First-principles data

* Fe4PtNi in P6/mmm, -2% biaxial strain parallel to (0001): PBEsol+DMFT largest paramagnetic-state d-shell local moment at long times 1.525 μ_B, highest instantaneous on-site magnetic moment of the d electrons 2.232 μ_B, quasiparticle mass enhancement factor m*/mb 3.414
* Sr2Cu3O5 in Cmmm: PBEsol+DMFT largest paramagnetic-state d-shell local moment at long times 0.348 μ_B, highest instantaneous on-site magnetic moment of the d electrons 0.908 μ_B, quasiparticle mass enhancement factor m*/mb 3.160
* Ti4S2Se5Te in P3m1, on the lattice of Zr4S2Se5Te: PBEsol+DMFT largest paramagnetic-state d-shell local moment at long times 0.085 μ_B, highest instantaneous on-site magnetic moment of the d electrons 1.490 μ_B
* CrRu2Rh6 in C2/m, +1.2% biaxial strain parallel to (001): PBEsol+DMFT largest paramagnetic-state d-shell local moment at long times 0.500 μ_B, highest instantaneous on-site magnetic moment of the d electrons 2.181 μ_B, quasiparticle mass enhancement factor m*/mb 1.256
* CaRhN in P4_2/mmc: PBEsol+DMFT largest paramagnetic-state d-shell local moment at long times 0.097 μ_B, highest instantaneous on-site magnetic moment of the d electrons 1.230 μ_B, quasiparticle mass enhancement factor m*/mb 1.116
* Ti3RhCo4Ir4 in P2/m: PBEsol+DMFT largest paramagnetic-state d-shell local moment at long times 0.504 μ_B, highest instantaneous on-site magnetic moment of the d electrons 1.576 μ_B, quasiparticle mass enhancement factor m*/mb 1.518
* Mg2Sc2Mn in I4/mmm: PBEsol+DMFT largest paramagnetic-state d-shell local moment at long times 1.192 μ_B, highest instantaneous on-site magnetic moment of the d electrons 2.220 μ_B, quasiparticle mass enhancement factor m*/mb 1.741
* TiTlBr6 in R-3: PBEsol+DMFT largest paramagnetic-state d-shell local moment at long times 0.041 μ_B, highest instantaneous on-site magnetic moment of the d electrons 1.350 μ_B, quasiparticle mass enhancement factor m*/mb 1.014
* RuNi12Ga3 in P4/mmm: PBEsol+DMFT largest paramagnetic-state d-shell local moment at long times 0.449 μ_B, highest instantaneous on-site magnetic moment of the d electrons 1.582 μ_B, quasiparticle mass enhancement factor m*/mb 1.681
* Fe12Si5 in R32: PBEsol+DMFT largest paramagnetic-state d-shell local moment at long times 1.880 μ_B, highest instantaneous on-site magnetic moment of the d electrons 2.380 μ_B
* Ag2CoSnS4 in I-4, (001) plane strained biaxially by +1%, remaining dimensions unchanged: PBEsol+DMFT largest paramagnetic-state d-shell local moment at long times 2.788 μ_B, highest instantaneous on-site magnetic moment of the d electrons 2.840 μ_B
* Ti4C3As in R-3m: PBEsol+DMFT largest paramagnetic-state d-shell local moment at long times 0.055 μ_B, highest instantaneous on-site magnetic moment of the d electrons 1.536 μ_B, quasiparticle mass enhancement factor m*/mb 1.081